Computed values

DFT (PBEsol) run on Bi2SSe2 (Pnma), (001) surface, 11.2 Å film finished: surface energy = 0.3 J/m2
DFT (r2SCAN) run on Fe3SnC (Pm-3m), tin-site lead (Pb(Sn)), 1 in 8 finished: lattice constant a = 3.912 Å, change in volume per atom = 9.672 %